First-principles data

r2SCAN on HSE06 geometries predicts that a nearest-neighbor Al_In–Mo_In pair in bixbyite indium oxide (charge +2, spin 1/2, on the In site with 6 O at a mean 2.18 Å and the In site with 6 O at a mean 2.19 Å, about C1 symmetry, nucleus: In with 6 O at 2.15 to 2.42 Å, 3.43 Å from the atom with the most spin) (remark: rough, as it's sensitive to the k-mesh; the isotropic part lacks core polarization) has an isotropic hyperfine coupling constant a_iso for ¹¹⁵In of 55.6 MHz and a ¹¹⁵In dipolar hyperfine coupling T (A∥ = A_iso + 2T) of 0.87 MHz. PBEsol on HSE06 geometries predicts that a nearest-neighbor P_In–Si_In pair in zinc-blende indium phosphide (F-43m) (charge +2, spin 1/2, about Cs symmetry, nucleus: In with 4 P at 2.54 to 2.63 Å, 6.7 Å from the atom with the most spin) (remark: the isotropic part lacks core polarization) has an isotropic hyperfine coupling constant a_iso for ¹¹⁵In of 135 MHz and a ¹¹⁵In dipolar hyperfine coupling T (A∥ = A_iso + 2T) of 12.2 MHz.